Computed values

half-Heusler TiPtGe (F-43m), +0.8% biaxial strain in the (001) plane by PET-OMat-S (machine-learned potential) => energy difference ΔE with respect to the unstrained lattice 1.156 meV atom⁻¹, average in-plane stress (σxx + σyy)/2 (tensile > 0) 1.306 GPa
trigonal Ca2 F2 Se1 (P-3m1) by evGW0@r2SCAN => theoretical band gap 4.9 eV
tetragonal Mo2 N3 Zr1 (P4/mmm) by GGA-PBEsol (remark: without LO-TO splitting) => highest-frequency Γ mode without LO–TO splitting 578 cm^-1
tetragonal Mo1 Ta2 (P4/nmm) by GGA-PBEsol => single-crystal elastic constant C33 326.1 GPa, single-crystal elastic constant C44 81.94 GPa, polycrystalline Poisson's ratio ν (Hill average) 0.337, polycrystalline longitudinal sound velocity 4.750 km/s, vt (polycrystal) 2.356 km/s, Debye temperature from elastic constants 307.5 K
hexagonal Ag1 Au1 Rb2 Se2 (P-6m2), on the lattice of Rb2AgAuTe2 by GGA-PBEsol => theoretical band gap 0.0 eV
SiGe3 (I-42d) by GGA-PBEsol => ω_max(Γ) of the simulation cell 391.8 cm^-1
tetragonal Au2 F2 S1 Se1 Sr2 (P4mm) by TPSS => cell volume per atom 19 Å³ per atom
SrAu3Ag2 (P6/mmm) by GGA-PBEsol (remark: without LO-TO splitting) => highest-frequency Γ mode without LO–TO splitting 187 cm^-1
orthorhombic Cd1 Mn1 Se2 (Pmm2) by LDA (remark: not the ground state) => net magnetization 1.2 μB/atom
triclinic Al2 Mg1 S1 Se1 Te2 (P1) by MACE-MPA-0 (machine-learned potential) => bulk modulus K 34 GPa
monoclinic Ca2 Se3 Y1 (C2/m) by N12 => theoretical band gap 0.0 eV
cubic Cu1 Ta2 W1 (Fm-3m) by r²SCAN => ΔHf 0.1 eV/atom